Compound; System; Functional; Remark; Result
reorganized form of the bare monoclinic HfO2 (001) facet after removal of 5.7 O/nm² and addition of 2 Cl in place of each; reaction O(surface) + 2 HCl(g) → 2 Cl(surface) + H2O(g), simulation cell with a 1.05 nm² cross-section parallel to the surface; HSE06//r2SCAN+rVV10; "not checked against measurements; a rebuilt layer, which a real surface needn't reach"; "mean reaction energy (from zero up to this coverage) -1.15 eV; mean reaction energy (from 2.8 per nm² up to this coverage) -0.65 eV"
Al(111) surface carrying 1.2 adsorbed iodine atoms per nm², with no termination before adsorption; reaction 1/2 I2(g) → I(surface), simulation cell with a 0.83 nm² cross-section parallel to the surface; rev-vdW-DF2//r2SCAN+rVV10; r2SCAN+rVV10 missed its lab check; mean reaction energy (from zero up to this coverage) -1.39 eV
Cu(111) surface carrying 13.7 adsorbed iodine atoms per nm², with no termination before adsorption; reaction 1/2 I2(g) → I(surface), simulation cell with a 0.66 nm² cross-section parallel to the surface; rev-vdW-DF2//r2SCAN+rVV10; "r2SCAN+rVV10 missed its lab check; a rebuilt layer, which a real surface needn't reach; r2SCAN+rVV10's magnetism here may be an artefact"; "mean reaction energy (from zero up to this coverage) -0.94 eV; mean reaction energy (from 9.1 per nm² up to this coverage) -0.55 eV"
silicon (100) surface, initially bare with p(2×2) buckled dimers, with 3.4 × 10¹⁴ F atoms/cm² adsorbed; reaction 1/2 F2(g) → F(surface), simulation cell with a 1.18 nm² cross-section parallel to the surface; HSE06//r2SCAN+rVV10; r2SCAN+rVV10 missed its lab check on metals; "mean reaction energy (from zero up to this coverage) -4.78 eV; mean reaction energy (from 1.7 per nm² up to this coverage) -4.79 eV"
AlN(0001) with 75% of the surface Al atoms terminated by NH2 and 25% by NH3, after adsorption of 6.0 HF/nm²; reaction HF(g) → HF(surface, split or whole), simulation cell with a 1.00 nm² cross-section parallel to the surface; RPBE//r2SCAN+rVV10; "not checked against measurements; the polar slab has an unscreened field"; "mean reaction energy (from zero up to this coverage) -1.66 eV; mean reaction energy (from 4.0 per nm² up to this coverage) -1.77 eV"